r2SCAN on r2SCAN+rVV10 geometries gives a surface W atom (bonded to 10 W, and to Cl of the adsorbate; level with the adsorbate-free surface's top heavy atom; one of 3 alike) beside adsorbed atomic Cl on bare W(110) surface (surface concentration Γ = 0.88 nm⁻²) a ground-state Bader charge of W of 0.10 e, a final-state Bader charge of W, including the core-hole charge of -0.45 e and a full span of initial-state W 4f7/2 XPS shifts within the set of like atoms (highest − lowest) of 0.05 eV.